Computed values

| Crystal | System | Functional | Remark | Result |
|---|---|---|---|---|
| methylated amorphous SiO2 (a model of SiOCH), with 2.8 Si-CH3 and 1.4 OH per nm² | (tert-butylimido)tris(dimethylamido)tantalum adsorbed, 1.45 nm² cell | r²SCAN+rVV10 | one patch of a glass that a learned potential made; the slab may have a lower form | change in the cell's dipole moment on adsorption (positive if its positive end points outward) 0.35 e Å; ΔE_ZPE of adsorption 0.14 eV; harmonic adsorption entropy at 250 °C and 1 bar -271 J/(mol K) |
| clean (0001) facet of Ru | phenylphosphonic acid adsorbed, 1.01 nm² cell | r²SCAN+rVV10 | - | change in the cell's dipole moment on adsorption (positive if its positive end points outward) 0.72 e Å; work function change upon adsorption -1.32 eV; ΔE_ZPE of adsorption -0.11 eV; harmonic adsorption entropy at 250 °C and 1 bar -219 J/(mol K) |
| amorphous Si3N4 with 4.3 NH2 and 4.3 NH per nm², carrying the product of N-H* + Ru(EtCp)(dmpd) → N-Ru(EtCp)* + Hdmpd | H2 adsorbed, 1.16 nm² cell | r²SCAN+rVV10 | includes a rearrangement of the surface; one patch of a glass that a learned potential made; the precursor's own reaction is doubtful; the reference surface relaxed to a lower form; the slab has a lower form | change in the cell's dipole moment on adsorption (positive if its positive end points outward) 0.22 e Å; ΔE_ZPE of adsorption 0.15 eV; harmonic adsorption entropy at 250 °C and 1 bar -122 J/(mol K) |
| clean (110) facet of W | butyl(dimethylamino)dimethylsilane adsorbed, 1.13 nm² cell | r²SCAN+rVV10 | crowded by its periodic images | change in the cell's dipole moment on adsorption (positive if its positive end points outward) 0.97 e Å; work function change upon adsorption -1.54 eV; ΔE_ZPE of adsorption -0.03 eV; harmonic adsorption entropy at 250 °C and 1 bar -235 J/(mol K) |
| a-Al2O3 with a surface OH coverage of 7.2 per nm² | pyridine adsorbed, 1.11 nm² cell | r²SCAN+rVV10 | includes a surface proton's move; one patch of a glass that a learned potential made; the slab has a lower form | change in the cell's dipole moment on adsorption (positive if its positive end points outward) 0.65 e Å; ΔE_ZPE of adsorption 0.07 eV; harmonic adsorption entropy at 250 °C and 1 bar -170 J/(mol K) |
| dimerized Si(100)-(2×1) surface saturated with one H atom per dimer atom | dicarbonyl(cyclopentadienyl)(ethyl)ruthenium adsorbed, 1.18 nm² cell | r²SCAN+rVV10 | - | change in the cell's dipole moment on adsorption (positive if its positive end points outward) 0.19 e Å; ΔE_ZPE of adsorption 0.01 eV; harmonic adsorption entropy at 250 °C and 1 bar -183 J/(mol K) |
| TiN(111) with F adsorbed at full coverage in the would-be N positions of the next layer | aniline adsorbed, 0.93 nm² cell | r²SCAN+rVV10 | - | change in the cell's dipole moment on adsorption (positive if its positive end points outward) -0.15 e Å; work function change upon adsorption 0.28 eV; ΔE_ZPE of adsorption 0.02 eV; harmonic adsorption entropy at 250 °C and 1 bar -161 J/(mol K) |